Simulation summary

When the (110) surface of Gd3CuO6 (space group P-1) (5.9 Å film) is calculated with HISS (remark: doubtful: the cells may differ in a second way, such as a distortion that only some of them made, so their differences needn't come from the stated change), the electron affinity is 4.14 eV. When Ge substituting for P in AgIn3P2Te2 (space group P-4m2) (1 in 8) is calculated with HSE06, the substitution energy is 1.31 eV. We ran optB86b-vdW on an isolated sheet of HfS2SeTaTe and found that its work function is 4.96 eV. When the (100) surface of Cs2IrFCl5 (space group I4mm) (14.2 Å film) is calculated with HSE03 (remark: doubtful: this k-mesh is coarse for a metal), the electron affinity is 5.92 eV. When Si at the Ge position (site 2 of 4) in Y$_{3}$Mn$_{2}$Ge$_{7}$ (space group #65) (14.3% Si) is calculated with r2SCAN, the lattice constant a is 4.200 Å, the lattice constant b is 24.94 Å, the lattice constant c is 4.242 Å, the mean distance from the doped site to its nearest neighbour is 2.249 Å and the change in volume per atom is -1.087 %. We ran PET-MAD-S 1.6 (machine-learned potential) on NbPd7 (space group I4/mmm) and found that its shear modulus (Hill average) is 63.54 GPa, its Young's modulus (Hill average) is 169.8 GPa, its elastic constant C11 is 229.6 GPa, its elastic constant C12 is 143.2 GPa, its elastic constant C13 is 146.9 GPa and its elastic constant C33 is 226.0 GPa. When lonsdaleite (carbon) (space group #194) is calculated with LDA, the hole mass (harmonic mean over directions) is 0.460 m_e. Measurements on C (diamond, Fd-3m) find a hole mass of 1.1 m_e (300 K). When the Sc$_{4}$InBiN$_{2}$(11-20) surface (space group #187) (8.2 Å film) is calculated with r²SCAN+SOC (remark: doubtful: it includes the strain energy of another functional's geometry), the surface energy is 1.22 J/m². We ran r2SCAN on a slab model of the (100) surface of Li$_{5}$CuO$_{4}$ (about 10 Å thick (on the ordered crystal's own axes), with K for the outermost Li) and found that its ionization potential is 1.22 eV. We ran HSE06 on a neutral vacant Pt site in Mg$_{8}$Pt$_{2}$Bi$_{3}$ (space group #65) (26-atom cell) and found that its density of states within about 0.4 eV of the Fermi level is 0.292 states/eV per atom. We ran r2SCAN on MgAg$_{2}$SnTe$_{2}$Se$_{2}$ (space group #42) and found that its energy of mixing from MgAg2SnTe4 and MgAg2SnSe4 in the I-42m structure is 13.02 meV/atom. We ran r2SCAN on InGa$_{5}$Sb$_{3}$Bi$_{2}$As (space group #25) and found that its formation energy is -0.17 eV per atom. We ran LDA on Cu$_{2}$VS$_{4}$ (space group #111) and found that its formation energy is -0.63 eV per atom. When Ag$_{4}$Hg$_{2}$SeSI$_{4}$ (space group #8) is calculated with r2SCAN, the formation energy is -0.37 eV per atom. We ran MACE-MPA-0 (machine-learned potential) on ordered Hf$_{0.5}$Zr$_{0.5}$Ga (space group #109) and found that its elastic constant C44 is 51.79 GPa, its Poisson's ratio (Hill average) is 0.255, its longitudinal speed of sound in a polycrystal is 4.613 km/s, its transverse speed of sound in a polycrystal is 2.647 km/s and its elastic Debye temperature is 328.5 K. When a slab model of the (110) surface of MgPd$_{2}$Cu (about 11 Å thick) is calculated with OFR2, the work function is 4.28 eV. We ran HISS+SOC on the LuInO$_{3}$(100) surface (space group #62) (11.4 Å film) (remark: doubtful: it includes the strain energy of another functional's geometry) and found that its surface energy is 1.47 J/m². We ran r2SCAN on a 2D slab of tungsten telluride (space group #187) (1 layer) and found that its electron affinity is 3.67 eV. When a 2D slab of SbVS$_{4}$ (space group #10) (2 layers) is calculated with r²SCAN+rVV10 (remark: doubtful), the density of states within about 0.2 eV of the Fermi level is 0.331 states/eV per atom. When karrooite (magnesium dititanate) (space group #63) is calculated with vdW-DF-C09, the calculated widest gap near the Fermi level is 2.904 eV and the calculated gap between filled and empty levels is 2.904 eV. Experimentally, MgTi2O5 (Cmcm) has a band gap of 3.6 eV (298 K). When a (110) film of CrMnAl2 (about 10 Å thick) is calculated with HISS, the work function is 4.72 eV. We ran LDA on a neutral vacant C site in YbNiC$_{2}$ (space group #38) (32-atom cell) and found that its density of states within about 0.4 eV of the Fermi level is 3.513 states/eV per atom, its net spin moment of the cell is 0.000 μB and its largest spin moment on one atom is 0.000 μB. We ran rVV10 on In$_{3}$Te$_{4}$ (space group #166) and found that its density of states within about 0.4 eV of the Fermi level is 0.311 states/eV per atom. When a neutral Zr-on-Hf antisite (site 1 of 3) in Hf$_{3}$ZrS$_{6}$Se$_{2}$ (space group #6) (24-atom cell) is calculated with HSE06+D3(BJ), the calculated widest gap near the Fermi level is 1.462 eV and the calculated gap between filled and empty levels is 1.462 eV. When Ge at the Ir position in B2 IrAl (space group #221) (1 in 16) is calculated with r²SCAN+SOC, the substitution energy is 3.66 eV. When SrBi$_{2}$O$_{6}$ (space group #162) is calculated with DD-r²SCANH, the calculated widest gap near the Fermi level is 3.732 eV and the calculated gap between filled and empty levels is 3.732 eV. In experiments on it, the optical gap is 2.0 eV (diffuse reflectance). When Mo substituting for W (site 2 of 3) in Ta2NbW3C6 (space group Cm) (1 in 6) is calculated with PET-OMAD-S (machine-learned potential), the substitution energy is 0.00 eV. When Ca3V2O8 (space group C2/m) is calculated with LDA (remark: doubtful), the hole mass (harmonic mean over directions) is 2.165 m_e. We ran r²SCAN+D3(BJ)-ATM on Ge at the In position (14-fold site) in Y$_{5}$AgIn$_{4}$ (space group #123) (1 in 16) and found that its density of states within about 0.4 eV of the Fermi level is 0.613 states/eV per atom. We ran r2SCAN on a neutral interstitial H atom in Fe$_{5}$Ga$_{3}$ (space group #65) (32-atom cell) and found that its largest shift of a host atom is 0.104 Å. When a neutral vacant Sb site in Zr$_{6}$RhSb$_{2}$ (space group #157) (27-atom cell) is calculated with HSE06, the density of states within about 0.4 eV of the Fermi level is 0.694 states/eV per atom. When hafnium orthosilicate (space group #141) is calculated with TPSS, the calculated widest gap near the Fermi level is 5.558 eV and the calculated gap between filled and empty levels is 5.558 eV. Experiment gives HfSiO4 (amorphous) a band gap of 6.0 eV.